DFT-LDA gives BaAgNiP2 in I-4m2 (remark: doubtful: it includes the strain energy of another functional's geometry) a heat of formation of -0.5 eV per atom.
DFT-LDA gives TiGeSi (001) in C2/c (8.6 Å thick) a calculated band gap of 0.0 eV.